We ran ωB97X-D3(BJ) on the TS of the protolysis RhCl3(g) + HBr(g) → RhBrCl2(g) + HCl(g) (singlet path) and found that its imaginary frequency magnitude is 140 cm⁻¹ and its Hirshfeld fragment charge (first reactant) is 0.09 e.